pseudomorphic Ir/Ru(0001), 3 ML thick by r2SCAN+rVV10 -> work function 5.65 eV, d_min between first-ML atoms and substrate Ru 2.68 Å, mean Bader charge per first-layer atom -0.11 e, abs(μ_spin) per atom (Hirshfeld, top layer) 0.00 Bohr magnetons, d-band center of the top layer relative to the Fermi level -2.40 eV
InGaZnO₄ in a low-density amorphous state at 5.24 g/cm³, Ga atom (neighbours O at 1.81, 1.84 and 1.92 Å; nearest metal In at 2.99 Å; 1.82 Å from the defect) with the most spin in its sphere at an O vacancy (charge +1; the missing O was bonded to 2 Ga and 1 Zn; nearest metals Ga at 1.8 Å, Ga at 1.8 Å, Zn at 2.2 Å, Ga at 3.2 Å and In at 3.4 Å) by DFT-r2SCAN (remark: a learned potential made the glass; this form is never the stable one in HSE06) -> s-orbital spin population in the atom's PAW sphere 0.064 electrons, p spin population ρp inside the atom's PAW sphere 0.076 electrons, net spin of d character in the atom's projector augmented-wave sphere 0.015 electrons
isolated F⁰–Kr⁰ atom pair, pair energy minus the sum of the isolated-atom energies, lowest state found by scalar-relativistic r2SCAN (remark: not checked against measurements) -> V(r = 0.45 Å) 912.6 eV, V(r = 0.5 Å) 679.0 eV, V(r = 0.6 Å) 397.0 eV, V(r = 0.7 Å) 235.6 eV, V(r = 0.8 Å) 138.3 eV, V(r = 0.9 Å) 81.62 eV
a free-standing (101) film of 8 cation layers cut from polar orthorhombic (Pca21) Hf0.5Zr0.5O2, polar axis c, Hf and Zr in alternate planes, bare by LDA on r2SCAN+rVV10 geometries (remark: not checked against measurements; includes the effect of the field from its faces' net charge) -> surface excess energy per unit area relative to the parent crystal, averaged over both sides 2.056 J/m^2, relative energy ΔE referenced to monoclinic P21/c bulk 633.6 meV per cation
clean W(110) surface, H2O adsorbed on a full inhibitor layer of pyridine (bound by pyridine → C5H4N* + ½ H2; 4.7 per nm²), 1.48 nm² supercell by r2SCAN+rVV10 (remark: this method missed its lab check on layers' densities and losses) -> E_ads of the molecule (negative = bound) -0.36 eV
the gas-phase reaction InH2(OiPr) → InH(OiPr) + H by PBE0-D3(BJ) -> R(In-H_LG) in the reactant, LG = leaving group 1.715 Å, overall Wiberg-Mayer bond order between the leaving ligand and the rest of the complex 0.91, relaxed stretching force constant of the bond being broken 193 N/m, q_Bader(leaving ligand) in the reactant -0.34 e, electronic bond dissociation energy without fragment relaxation 295 kJ mol⁻¹
SiH2(NHtBu)2 adsorbed on Ru(0001), with a quarter layer of O in hcp hollows (2×2), coverage 0.57 per nm², intact by r2SCAN+rVV10 (remark: not checked against measurements; at best metastable, as a reacted form is lower in r2SCAN+rVV10) -> ΔE_ads (negative means binding) -1.92 eV
C54 TiSi₂ [No. 70], Al–vacancy pair moving on the Ti sublattice, path: the lowest for long-range travel within one plane by DFT-PBEsol (remark: a rival form or path lies close; not checked against measurements) -> lowest principal value of the migration dipole tensor, P_saddle − ⟨P_ground⟩ with the ground state averaged over its orientations (positive when it dilates the lattice) -2.1 eV, second-largest eigenvalue of the migration dipole tensor P_sad − ⟨Pgs⟩, ground state averaged over its orientations, positive sign for dilation 10.5 eV, largest eigenvalue of ΔPij = Pij(saddle) − ⟨Pij(ground state)⟩ averaged over orientations (positive for lattice expansion) 16.0 eV
the gas-phase dissociation SeMeCl → SeCl + CH3 by CCSD(T)//ωB97X-D3(BJ) (remark: not checked against measurements) -> BDE(0 K) 2.59 eV
amorphous In-Ga-Zn oxide (In:Ga:Zn = 1:3:6), O atom (neighbours Ga at 1.83 Å (which has 4 O), Zn at 1.96 Å (4 O), In at 2.24 Å (6 O)), defect-free, quenched sample 4, rearranged to a lower form, 1 eV broadening, energy scale calibrated to ZnO's measured peak by r2SCAN with half a core hole (remark: such values missed their lab check; a learned potential made the glass) -> photon energy at which the O K-edge absorption cross section first reaches 0.25 Mb 531.62 eV, spectral centroid Ec of the oxygen K-edge absorption in the range 528 to 548 eV 538.74 eV, photon energy of the 1st of 4 absorption maxima at the oxygen K edge 533.3 eV, O K-edge XAS peak position (peak 2 of 4) 534.4 eV, O K-edge XAS peak energy E_peak (3rd of 4) 539.1 eV, O K-edge NEXAFS peak position (4th of 4) 546.8 eV
an isolated pair of neutral Se and Pt atoms, lowest electronic state found by scalar-relativistic r2SCAN -> highest occupied one-electron energy level at an internuclear separation of 0.35 Å -4.07 eV, highest occupied one-electron energy level at an internuclear separation of 0.4 Å -4.94 eV, highest occupied one-electron energy level at an internuclear separation of 0.45 Å -5.75 eV, highest occupied one-electron energy level at an internuclear separation of 0.5 Å -5.62 eV, highest occupied one-electron energy level at an internuclear separation of 0.6 Å -5.56 eV, highest occupied one-electron energy level at an internuclear separation of 0.7 Å -5.73 eV
clean Cu(111) surface, reaction RuO4 → RuO3* + O* at a full inhibitor layer of diethyl sulfide (bound by Et2S → C4H9S* + ½ H2; 2.7 per nm²), less one molecule per cell,, cell footprint 1.48 nm², gas pressure set to 10 Pa by transition-state theory on optB88-vdW//r2SCAN+rVV10 (remark: not checked against measurements; with estimated vibrations) -> Arrhenius Ea of the reaction from the adsorbed state at 250 °C 0.87 eV, log10 of the rate constant from the adsorbed state in s⁻¹ at 250 °C 4.8, lg(k_rev/s⁻¹), T = 250 °C 9.8, log10 of the site-normalized forward reaction rate in s⁻¹ at 250 °C, treating the reaction as irreversible 4.1
gas-phase dissociative ionization e⁻ + ZrCl(NMe2) → ZrCl⁺ + NMe2 + 2 e⁻ by r2SCAN-D4//ωB97X-D3(BJ) (remark: not checked against measurements; a ground state's spin is unsure) -> reaction threshold energy from thermochemistry at 0 K 10.50 eV
amorphous gallium zinc oxide (Ga:Zn = 1:1 in atomic ratio) with interstitial hydrogen, average over sites by DD-PBE0 (remark: a learned potential made the glass; not checked against measurements; in r2SCAN it would probably ionise first at some sites) -> minimum single-hop migration barrier of H among metal sites, q = -1 0.81 eV
N occupying one O site near the interface between (001)-oriented bixbyite In₂O₃ and an amorphous Al₂O₃ overlayer, 7.2 Å from interface 1, on the bixbyite In₂O₃ side by HISS (remark: one site in one model; a metastable level in HSE06; the same calculation in HSE06 missed its lab check) -> (+2/+1) charge-transition level measured from the valence-band top of bixbyite In₂O₃ 2.30 eV, (+1/0) charge-transition level measured from the valence-band top of bixbyite In₂O₃ 1.84 eV
amorphous Al2O3 with 7.2 OH per nm², O atom (bonded to C and Si, and to Al of the surface) of intact adsorbed SiMe3(OEt), coverage 0.90 per nm² by r2SCAN ΔSCF on r2SCAN+rVV10 geometries (remark: its lab check passed, but had no case like this; one small patch, and a learned potential made the glass; the surface is metastable, as it has a lower form) -> oxygen 1s ionisation energy referred to the adsorbate-free surface's vacuum level after calibration against a single measured line 538.40 eV, O 1s core-level shift with respect to the substrate line 2.37 eV, O 1s BE shift from the substrate line (initial-state part only) 2.15 eV, O 1s core-level shift from the substrate line (final-state part only) 0.22 eV
aqueous cleavage of the Ge-O bond of GeH3-OH by H2O2 (keeping its O-O bond), associative pathway, 3 additional explicit waters, etchant concentration 1 mol/L by ωB97M-V/SMD//B3LYP-D4 (remark: this method missed its lab check) -> relative electronic energy of the pre-reactive complex (separated reactants set to zero) -29.0 kJ mol⁻¹, TS1 electronic energy relative to infinitely separated reactants (Ge-O bond forming, 4 H transfers) 46.8 kJ mol⁻¹, ΔEel(separated reactants → intermediate adduct) -15.8 kJ mol⁻¹, ΔE_elec of the product complex vs. separated reactants -27.9 kJ mol⁻¹
gaseous RhO, name: rhodium monoxide by ωB97M-V//ωB97X-D3(BJ) -> Rh 5s character of the excess-electron orbital in the relaxed anion 70 %, Rh 4d character of the excess-electron orbital in the relaxed anion 19 %, O 2p character of the excess-electron orbital in the relaxed anion 7 %, residual weight of the relaxed anion's extra-electron orbital after projecting out the occupied free-atom shells 4 %, rms radius of the anion orbital holding the extra electron after geometry relaxation 2.0 Å
LaF₃(0001) slab, reaction La* + 3 F* + 3 C2H6(g) → La vacancy + La(C2H5)3(g) + 3 HF(g) at a top La atom (originally bonded to 9 F), 1.33 nm² surface cell by r2SCAN+rVV10 (remark: this method missed its lab check on which materials etch) -> overall reaction energy per atom removed 14.64 eV
rutile-type TiO₂ with 1 substitutional Mg on the Ti sublattice and 1 vacancy on the O sublattice per 8-formula-unit cell, most stable candidate in the search, (101) layer of P1 symmetry locked in plane to the RuO₂ lattice by DFT-PBEsol (remark: not checked against measurements; for one orientation of the dopants) -> strain-induced energy change ΔE from the zero-stress state 23.4 meV per formula unit, average biaxial stress (+ tensile, − compressive) -5.8 GPa, in-plane lattice-mismatch strain via basal parameter a (negative if compressive) -3.11 %, in-plane film strain due to the mismatch in c (positive if tensile) 4.05 %
reaction Rh(acac)3(g) + 5/2 SiH2Cl2(g) → RhSi(s) + 3 CH3CCH(g) + 3/2 SiCl2(g) + 3 CH2CO(g) + 2 HCl(g) + 3 H2O(g), acac: acetylacetonate by RPBE//rev-vdW-DF2 (remark: this method missed its lab check, putting depositions too far uphill) -> electronic energy change of the reaction, ΔE 8.95 eV, Gibbs reaction energy at 200 °C, all gases at 1 bar each 1.17 eV, Gibbs reaction energy at 300 °C, all gases at 1 bar each -0.32 eV, Gibbs reaction energy at 400 °C, all gases at 1 bar each -1.79 eV
InSb [F-43m], Cd on In's site at the intrinsic stacking fault on (111), charge -1 by HSE06 on r2SCAN geometries (VASP) (remark: not checked against measurements; uncertain by about 0.005 eV from the potential step across the fault) -> dopant segregation energy at the site closest to the fault plane, taken from the side of the polar fault with the lower dopant energy, negative values meaning segregation is favored 0.007 eV, minimum segregation energy over sites near the planar fault, for the side of the polar fault on which the defect has the lower energy, negative if bound to the fault -0.006 eV
gas-phase dissociation nBuSH → CH3CH2CH2CHSH + H, parent molecule: 1-butanethiol by CCSD(T)//ωB97X-D3(BJ) (remark: not checked against measurements) -> BDE(0 K) 3.98 eV
unsupported 8-cation-layer ZrO₂ (112) slab cleaved from the tetragonal P42/nmc phase, indexed with a = 3.6 Å, b = 3.6 Å, c = 5.2 Å, (1×2) surface cell, unpassivated by one-shot HSE06 on r2SCAN+rVV10 orbitals and geometries (remark: not checked against measurements; it may have no barrier to the lower form; only metastable; the k-mesh can miss a band edge) -> EA (bulk band edge, higher-vacuum-level surface) 1.95 eV, bulk-referenced electron affinity (lower-vacuum-level side) 1.63 eV